formula  symmetry  theory  result
Cs3NaTi2Cl9 (cesium sodium titanium chloride)  C2/m, monoclinic  HSE06  magnitude of the largest Ti magnetic moment within atomic spheres 1.19 μB
RbCeCu2F8 (rubidium cerium copper fluoride)  I422, tetragonal  HSE06  magnitude of the largest Ce magnetic moment within atomic spheres 0.93 μB; magnitude of the largest Cu magnetic moment within atomic spheres 0.81 μB
MnVWO6  P-1  HSE06  magnitude of the largest Mn magnetic moment within atomic spheres 4.28 μB; magnitude of the largest V magnetic moment within atomic spheres 0.77 μB
RaIrF6 (radium iridium fluoride)  R-3m, rhombohedral  HSE06  magnitude of the largest Ir magnetic moment within atomic spheres 0.54 μB
Mo2Cr2LaSr3O12  Pm, monoclinic  HSE06  magnitude of the largest Cr magnetic moment within atomic spheres 2.35 μB; magnitude of the largest Mo magnetic moment within atomic spheres 0.98 μB
MgInVO4 (magnesium indium vanadium oxide)  P41, tetragonal  HSE06  magnitude of the largest V magnetic moment within atomic spheres 1.56 μB
Tl3Cr2O8  R-3m  HSE06  magnitude of the largest Tl magnetic moment within atomic spheres 0.22 μB
Sr3VSi2O8  P-3m1  HSE06  magnitude of the largest V magnetic moment within atomic spheres 2.23 μB